DFT results

[DFT-PBEsol] Sn2AuCu2Ag(100) (I4mm, No. 107), 4.1 Å thin film: γ_surf = 0.93 J/m2
[DFT-PBEsol] RhLaSi3(100) (I4mm, No. 107), 6.4 Å thin film: workfunction = 3.97 eV
[MACE-MPA-0 (machine-learned potential)] L12 Fe3Ni (Pm-3m), (111) surface, 4.1 Å film: γ_surf = 1.90 J/m2
[DFT-HSE06] Li4CuFeCl8 (C2/m): largest single-site spin moment (m_max) = 3.727 μB
[DFT-PBE] NbWS4 (P-6m2), Sb substituting for W, 1 in 4 (remark: doubtful): DOS within ~0.4 eV of E_F = 0.472 states/eV per atom
[PBE+D3(BJ)] InAgCl4 (C2/m, No. 12): mean atomic volume = 25.1 Å3/atom
[DFT (LDA)] indium monobromide (Cmcm, No. 63), free-standing 2D crystal, number of layers: 3: direction-averaged hole mass m_h (harmonic mean) = 0.173 mₑ
[DFT-PBEsol] gallium monoselenide, free-standing 2D crystal: EA = 3.66 eV